r²SCAN predicts that tetragonal Ca₂MgNi₄Ga₃ [P4̄m2] (on the lattice of Ca2MgNi4Al3) has a mean distance to the nearest neighbour of 2.545 Å and a mean distance from the Ga site to its first shell of neighbours of 2.417 Å.
r2SCAN+SOC predicts that La2Mg6SiGe [Amm2] (remark: doubtful: it includes the strain energy of another functional's geometry) has a formation energy of -0.36 eV per atom.
HSE06 predicts that Ta4Os2NiPdSn4 [I-4] (+3% biaxial strain in the (001) plane, other dimensions held) (remark: doubtful) has a hole mass (harmonic mean over directions) of 0.869 m_e.
mBEEF predicts that C30H12S4 [P-1] (remark: doubtful) has a hole mass (harmonic mean over directions) of 7.424 m_e.
r²SCAN predicts that tetragonal MgRePd₆ [I4mm] has a density of 11.78 g/cm³, a mean distance to the nearest neighbour of 2.713 Å, a lattice constant a of 3.900 Å, a lattice constant c of 15.74 Å and a mean distance from the Re site to its 12 nearest neighbours of 2.726 Å.
LDA predicts that MgSiN2 [P-6m2] has a volume of 12.5 Å³ per atom.
evGW0@r2SCAN predicts that trigonal BaAuAlF₆ [P312] (at 1.5 GPa) has a calculated band gap of 5.29 eV.
r²SCAN gives Hf3TaN [Pm-3m] a density of states within about 0.2 eV of the Fermi level of 0.505 states/eV per atom.